* amorphous 10:1:1 indium-gallium-zinc oxide, O atom (bonded to 4 In at 2.09 to 2.22 Å), defect-free, quenched sample 2: DFT-r2SCAN (remark: such values missed their lab check; a learned potential made the glass) electric quadrupole coupling constant C_Q of the O-17 nucleus 1.73 MHz, EFG asymmetry parameter η 0.88
* InGaZnO₄ (IGZO) (space group No. 10), nearest-neighbor Al_Zn–v_In pair, with its cations ordered, in its lowest form at each charge: DFT-HSE06 (remark: not checked against measurements) P_min (q = -2, E_F at VBM), lowest principal value of the elastic dipole tensor P_ij (P > 0 for expansion) -6.9 eV, intermediate principal value of the elastic dipole tensor (positive = expansive) for charge state -2, Fermi level at the VBM -3.9 eV, largest elastic dipole eigenvalue at charge -2, Fermi energy at the valence-band maximum (positive if the lattice expands) -3.5 eV
* cyclo-CH₂CH₂CH₂CHCH₂CH₂CHCH/IrAl(110) (Al/Ir termination): rev-vdW-DF2 d_min(C–Ir), adsorbate C to surface Ir 2.20 angstrom, longest C–C bond in the adsorbed species 1.54 angstrom
* amorphous ternary oxide containing indium and gallium in a mole ratio of 3 to 1, O atom (bonded to 3 In and 1 Ga; to 3 In without the defect; 2.96 Å from the defect) at an O vacancy holding one H (charge +1; as H on metal; the missing O was bonded to 3 In and 1 Ga; nearest metals In at 2.0 Å, In at 2.2 Å, In at 2.3 Å, Ga at 2.9 Å and In at 3.7 Å): DFT-r2SCAN (remark: such values missed their lab check; a learned potential made the glass) electric quadrupole coupling constant C_Q of the O-17 nucleus -1.21 MHz, EFG asymmetry parameter η 0.71
* MnP-type nickel monosilicide (space group No. 62), diffusion of the Ru_Ni-v_Ni complex, path: the lowest for long-range travel along one line: DFT-r2SCAN (remark: a rival form or path lies close; not checked against measurements) lowest eigenvalue of the saddle-point elastic dipole tensor relative to the orientation-averaged ground state (positive for lattice expansion) -1.7 eV, second-largest eigenvalue of the migration dipole tensor P_sad − ⟨P_gs⟩, ground state averaged over its orientations, positive sign for dilation 3.8 eV, largest principal value of the saddle-point elastic dipole tensor relative to the orientationally averaged ground-state dipole tensor (positive for lattice expansion) 5.7 eV
* decomposition of surface-bound N₂H₄ to surface-bound NH₂NH and hydrogen adatom on Ru(0001): rev-vdW-DF2 r(N···H) of the scissile bond in the transition structure 1.53 angstrom, magnitude of the imaginary vibrational wavenumber at the saddle point, slab kept rigid 1205 cm^-1, net QTAIM charge on the adsorbate in the transition state -0.17 e, change in forward activation energy on including zero-point energy -0.26 eV
* HfF₂(OH)⁻ + OH channel of dissociative attachment to HfF₂(OH)₂ in the gas phase: CCSD(T)//ωB97X-D3(BJ) (remark: not checked against measurements) minimum energy thermochemically required for the reaction at 0 K 4.73 eV
* amorphous ternary oxide containing gallium and zinc in a mole ratio of 1 to 1, Ga atom (bonded to 4 O at 1.76 to 1.96 Å), defect-free, quenched sample 2: DFT-r2SCAN (remark: such values missed their lab check; a learned potential made the glass) ⁷¹Ga quadrupolar coupling constant C_Q 26.8 MHz, EFG asymmetry parameter η 0.66
* amorphous SiO2 with 4.1 OH per nm², reaction Mo(CO)6 → Mo(CO)5* + CO at a full inhibitor layer of pivalic acid (bound by tBuCOOH + OH* → C5H9O2* + H2O; 2.8 per nm²), 1.45 nm² cell, gas at 10 Pa: transition-state theory on rev-vdW-DF2//r2SCAN+rVV10 (remark: not checked against measurements; one patch of a glass that a learned potential made; the slab has a lower form; with estimated vibrations) log10 of the net rate per site in s⁻¹ at 150 °C, ignoring competing reactions -22.0, log10 of the net rate per site in s⁻¹ at 250 °C, ignoring competing reactions -17.9, log10 of the net rate per site in s⁻¹ at 350 °C, ignoring competing reactions -15.1
* the gas-phase dissociation TiF3Cl⁺ → TiF2Cl⁺ + F: ωB97M-V//ωB97X-D3(BJ) (remark: not checked against measurements) dissociation energy D_0 2.77 eV
* splitting of SiF₃–CH₃ (a cluster mimicking low-k organosilica) at the Si–C bond by OH⁻ under aqueous conditions, no further explicit waters, etchant at 1 mol/L, associative path: ωB97M-V/SMD//B3LYP-D4 (remark: this method missed its lab check; with so few waters the separated reactants lie too high, so the etchant seems too reactive) maximum Gibbs energy rise from the reactants or any minimum to a later transition state at 25 °C 152.4 kJ/mol, log10 of the per-bond transition state theory rate in s⁻¹ at 25 °C in 1 M etchant -13.9, log10 of the dilute-limit bimolecular TST rate constant per bond in M⁻¹ s⁻¹ at 25 °C 3.6
* O vacancy with 2 added H atoms near the amorphous Al₂O₃/bixbyite In₂O₃(001) interface, 1.9 Å into the amorphous Al2O3 from interface 1: DFT-r2SCAN (remark: one site in one model; one charge is only metastable; the passivant doesn't stay bonded at the defect; includes a wider rearrangement of the stack; the same calculation in HSE06 missed its lab check) +4/+2 thermodynamic transition level with respect to the VBM of bixbyite In₂O₃ 2.05 eV
* H-passivated Ge(111), reaction AsH3(g) + H* → AsH2* + H2(g) (exchange with a surface group; the two bonds swap partners) at a surface Ge atom, 1.25 nm² cell: transition-state theory on HSE06-D3(BJ)//r2SCAN+rVV10 with a CCSD(T) cluster correction (remark: not checked against measurements) common logarithm of the barrier-crossing frequency per free site, in s⁻¹, from the gas at 1 Torr and 300 °C -13.3, common logarithm of the barrier-crossing frequency per free site, in s⁻¹, from the gas at 1 Torr and 400 °C -10.9, common logarithm of the barrier-crossing frequency per free site, in s⁻¹, from the gas at 1 Torr and 500 °C -9.0, common logarithm of the rate constant in s⁻¹ for the adsorbed reactant to cross the barrier at 300 °C -5.6, common logarithm of the rate constant in s⁻¹ for the adsorbed reactant to cross the barrier at 400 °C -3.0
* MoF6 adsorbed on a free monolayer of h-BN, coverage 0.74 per nm², intact: r2SCAN+rVV10 distortion energy of the surface on adsorption 0.00 eV, molecular deformation energy on adsorption 0.00 eV, interaction energy (E_int) of the distorted fragments, adsorbate and surface -0.31 eV, dispersion component of the adsorption energy from the nonlocal correlation functional -0.20 eV
* (1̄11) crystal plane of beta-phase ZrF₄, as a surface, reaction Zr* + 4 F* + 2 HCOOH(g) → Zr vacancy + ZrF2(HCOO)2(g) + 2 HF(g) at a top Zr atom (originally bonded to 6 F), 1.80 nm² cell: rev-vdW-DF2//r2SCAN+rVV10 (remark: r2SCAN+rVV10 missed its lab check on which materials etch) overall reaction energy per atom removed 2.55 eV
* Si₃Ge:N (P-4m2, [N] = 7.5×10²⁰ cm⁻³, 6.25% of Ge sites), ordered alloy, periodic array of neutral dopants, at the undoped r2SCAN lattice, site symmetry m, no spin-orbit coupling: HSE06 on r2SCAN geometries (remark: not checked against measurements; another form is close in energy, and other methods may prefer it) dopant-induced shift of the lowest split conduction-band-edge level in the minority spin channel -0.110 eV, spectral weight w of the lowest-lying sublevel of the minority-spin conduction-band edge 69 %, doping-induced shift of the second-lowest level of the split conduction band edge (minority spin) 0.206 eV, minority-spin spectral weight of the second-lowest CBM sublevel 17 %